DFT results

nickelous oxide, sheet, cell parameters taken from SnO by WC (remark: doubtful) => net moment 0.53 μB/atom
ScZr4In (Cmmm) by DFT-LDA => calculated band gap 0.00 eV
V2MoAl (P42/mmc) by rSCAN (remark: doubtful: it includes the strain energy of another functional's geometry) => energy of formation -0.20 eV/atom
FeIr2Co (Pmmn) by PET-OMat-S (machine-learned potential) (remark: without LO-TO splitting) => top optical phonon 262 cm-1
FeCuO3 (R-3) by PET-OMat-S (machine-learned potential) => lowest optical phonon at the zone centre (negative if imaginary) 170.7 cm⁻¹
As10Te3 (R-3m), at 6 GPa by r2SCAN+D3(BJ) => lattice constant a 3.802 Å, lattice constant c 66.35 Å, density 6.789 g/cm³, mean distance to the nearest neighbour 2.621 Å, shortest distance from Te to its first shell of neighbours 2.747 Å, longest distance from Te to its first shell of neighbours 2.886 Å
MgY2Te4 (R-3m), cell parameters taken from MgBi2Te4 by r2SCAN+D3(BJ) => calculated smallest direct gap 2.286 eV
Hf6Sn2As (P-62m) by MGGAC => density of states within about 0.2 eV of the Fermi level 0.332 states/eV per atom
LuMn2Sn2 (I4/mmm) by DFT (PBEsol) (remark: not the ground state) => density of states within about 0.2 eV of the Fermi level 0.651 states/eV per atom, spin polarisation near the Fermi level -21.40 %, largest spin moment on one atom 2.446 μB
TiRu2Al5 (Pmmm) by MACE-MPA-0 (machine-learned potential) (remark: without LO-TO splitting) => top optical phonon 348 cm-1
LaIrCoO6 (P312), under 4 GPa by HSE06 hybrid DFT (remark: doubtful) => calculated band gap 0.99 eV
Fe2Pd2Ni5 (C2/m) by HSE06 hybrid DFT => net moment 1.26 μB/atom
RbB2VO6 (Pmn2_1) by r2SCAN meta-GGA => largest spin moment on one atom 0.000 μB
alpha-bismuth iron oxide, shear strain of +1.8% between the [0001] and [11-20] directions by DFT (PBEsol) => net moment 0.00 μB/atom; vs measured: BiFeO3 (perovskite): saturation moment per atom = 0.01 μB (in a saturating field, 5 K, weak ferromagnetism of canted antiferromagnet, epitaxial film, SQUID magnetometry)
Ni4Se (P-42_1c) by DFT (PBEsol) => density 8.881 g/cm³, mean distance to the nearest neighbour 2.273 Å, lattice constant a 4.734 Å, lattice constant c 5.236 Å, mean distance from the Ni site to its 12 nearest neighbours 2.597 Å
Li3ScBi2 (P-3m1) by PBEsol+SOC => density of states within about 0.2 eV of the Fermi level 0.221 states/eV per atom
caesium hexafluoromanganate(IV) (P-3m1), +2% biaxial strain parallel to (0001) by B1WC => largest spin moment on one atom 2.818 μB
CaTaNbIr3 (I4/mmm) by DFT (PBEsol) => calculated band gap 0.00 eV
V6PdPt (Pm-3), cell parameters taken from Ta6PdPt by DFT (PBEsol) => calculated band gap 0.00 eV
CsLiFeS2 (Cmme), parallel spin configuration by r2SCAN meta-GGA => net moment 0.80 μB/atom
Nb3Si2 (P4/mbm), +1.6% biaxial strain in the (100) plane, other dimensions held by MS1 => calculated band gap 0.00 eV
Ti4RuZn (P4/mmm) by MACE-MPA-0 (machine-learned potential) => bulk modulus 139 GPa
RbCN (Pmmn) by DFT-LDA => lowest optical phonon at the zone centre (negative if imaginary) 34.51 cm⁻¹, mean electronic relative permittivity 2.220, long-wavelength refractive index (mean over directions) 1.490
TaMoCo5Ni (P4/mmm) by r2SCAN meta-GGA => density of states within about 0.2 eV of the Fermi level 0.366 states/eV per atom, spin polarisation near the Fermi level -45.60 %, largest spin moment on one atom 0.594 μB